First-principles data

r²SCAN run on Ga₆N₅P (space group P3m1) finished: density of electronic states g(E) within roughly 0.4 eV on either side of the Fermi level = 0.035 states/eV per atom